DFT results

According to RPBE, in-plane Mo diffusion at the Rh(111)/TiN(111) coincidence interface (N-terminated TiN) (commensurate 16:13 interface supercell, rotated 13.9°, TiN strained -0.4%/-0.4%) (remark: the same calculation in r2SCAN missed its lab check; an idealized interface) has a vacancy-mediated migration barrier of substitutional Mo on Rh sites along [-101], as an Mo–vacancy pair of 1.88 eV and a vacancy-mediated migration barrier of substitutional Mo on Rh sites along [1-21], as an Mo–vacancy pair of 1.88 eV.